We ran r²SCAN on Al1 Ba2 O6 Ta1 [P4/mmm] (biaxially strained by +2% in the (001) plane) and found that its calculated smallest valence-to-conduction band gap at the same k-point is 1.545 eV.
We ran GGA-PBE on TiWO5 [I4mm] (at 6 GPa) and found that its lattice parameter a is 5.146 Å, its c-axis lattice parameter is 8.973 Å, its mass density is 4.356 g/cm3 and its average distance from each atom to its closest neighbor is 1.839 Å.
When Al1 As2 B4 N3 [Cm] (at a pressure of 3 GPa) is calculated with GW (G₀W₀@PBEsol), the calculated energy band gap is 0.60 eV.
We ran GGA-PBEsol on a nanosheet of Hf1 Se2 (biaxial strain ε∥ = +0.8%) and found that its ionization potential (IP) is 5.54 eV.
When wurtzite BeSe is calculated with GW (G₀W₀@PBE), the calculated smallest valence-to-conduction band gap at the same k-point is 5.250 eV. As measured, BeSe (zincblende, F-43m) has a smallest direct gap of 5.5 eV (direct gap at zone centre).
When TiO2-II is calculated with GLLB-SC, the directional harmonic mean hole mass ⟨1/mh*⟩⁻¹ is 1.690 m_e. In experiments on TiO2 (anatase, I41/amd), the hole mass is 0.8 m_e (298 K).
When Ti2TaMo3 [Cmmm] (+2% biaxial strain in the (001) plane, other dimensions held) is calculated with EAM (force field), the total energy per atom referenced to zero strain is 17.33 meV/atom and the average in-plane normal stress (+ tensile, − compressive) is 7.965 GPa.
When Al3 Co1 Cu1 Ni1 [Amm2] (+4.5% shear, axes [100] and [001]) is calculated with optB88-vdW, the density of states within about 0.2 eV of the Fermi energy is 0.418 states/eV per atom.
When PtPdFe2 [P4mm] is calculated with PET-OMat-S (machine-learned potential), the elastic stiffness c44 is 61.44 GPa, the Poisson's ratio (Voigt–Reuss–Hill average) is 0.400, the speed of sound (longitudinal, polycrystalline) is 4.162 km/s, the S-wave velocity of the polycrystalline material is 1.697 km/s and the ΘD (elastic) is 238.1 K.
When ordered MgSe0.5Te0.5 [Pmn21] is calculated with PBEsol+D3, the bulk elastic modulus is 45 GPa.
When Hf1 O6 Pb1 Sr2 [Fm-3m] is calculated with GGA-PBE (remark: without LO-TO splitting), the top zone-centre optical mode is 785 1/cm.
When Ge1 Hf1 O7 Sc2 [Cm] is calculated with MACE-MPA-0 (machine-learned potential), the average volume per atom is 13.9 Å3/atom.